Computed values

DFT-r2SCAN predicts that Sn-119 Mossbauer data on K2 O4 Sn1 Zn1 [#82] has a tin isomer shift referenced to SnO2 or CaSnO3 of 0.61 mm/s, a ΔE_Q(Sn) of -0.50 mm/s, a principal EFG component V_zz at the Sn site of 6.02 ×10²¹ V/m² and an EFG asymmetry parameter η at the Sn site of 0.00.
DFT-r2SCAN predicts that Sn-119 Mossbauer data on Au1 La1 Pd1 Sn1 [#187] has a tin isomer shift referenced to SnO2 or CaSnO3 of 1.82 mm/s, a ΔE_Q(Sn) of -0.86 mm/s, a principal EFG component V_zz at the Sn site of 10.4 ×10²¹ V/m² and an EFG asymmetry parameter η at the Sn site of 0.00.
DFT-r2SCAN predicts that Sn-119 Mossbauer data on Rb2 Sn1 Zn1 [#63] has a tin isomer shift referenced to SnO2 or CaSnO3 of 1.99 mm/s, a ΔE_Q(Sn) of -0.13 mm/s, a principal EFG component V_zz at the Sn site of 1.51 ×10²¹ V/m² and an EFG asymmetry parameter η at the Sn site of 0.47.
DFT-r2SCAN predicts that Sn-119 Mossbauer data on Nb3 O6 Sn1 [#193] has a tin isomer shift referenced to SnO2 or CaSnO3 of 4.33 mm/s, a ΔE_Q(Sn) of 0.78 mm/s, a principal EFG component V_zz at the Sn site of -9.43 ×10²¹ V/m² and an EFG asymmetry parameter η at the Sn site of 0.00.
DFT-r2SCAN gives the 119Sn Mössbauer spectrum of Hf4SnC2Bi [P-6m2] a tin isomer shift referenced to SnO2 or CaSnO3 of 2.03 mm/s, a ΔE_Q(Sn) of 2.35 mm/s, a principal EFG component V_zz at the Sn site of -28.4 ×10²¹ V/m² and an EFG asymmetry parameter η at the Sn site of 0.00.
DFT-r2SCAN predicts that Sn-119 Mossbauer data on Al3 Sn1 V12 [#47] has a tin isomer shift referenced to SnO2 or CaSnO3 of 1.49 mm/s, a ΔE_Q(Sn) of -0.19 mm/s, a principal EFG component V_zz at the Sn site of 2.21 ×10²¹ V/m² and an EFG asymmetry parameter η at the Sn site of 0.37.
DFT-r2SCAN gives Sn-119 Mossbauer data on F8 Mn2 Sn1 [#12] a tin isomer shift referenced to SnO2 or CaSnO3 of -0.28 mm/s, a ΔE_Q(Sn) of 0.41 mm/s, a principal EFG component V_zz at the Sn site of -4.40 ×10²¹ V/m² and an EFG asymmetry parameter η at the Sn site of 0.93.
r²SCAN+rVV10 predicts that Sn-119 Mossbauer data on Cl6 K1 Sn2 Tl1 [#15] has a tin isomer shift referenced to SnO2 or CaSnO3 of 3.80 mm/s, a ΔE_Q(Sn) of 0.87 mm/s, a principal EFG component V_zz at the Sn site of -9.81 ×10²¹ V/m² and an EFG asymmetry parameter η at the Sn site of 0.66.